First-principles data

Task: estimate the PBEsol+D3 result for a nanosheet of 4H-SnS₂ (4 monolayers).
Answer: theoretical direct gap E_g,dir 1.312 eV
In experiments on bulk SnS2 (CdI2 type, P-3m1), the smallest direct gap is 2.88 eV (single crystal, forbidden direct transitions, optical absorption).

Task: estimate the DFT-PBE result for a (010)-oriented InScY₂N₄ surface (C2/m) (8.4 Å thin film).
Answer: theoretical direct gap E_g,dir 0.452 eV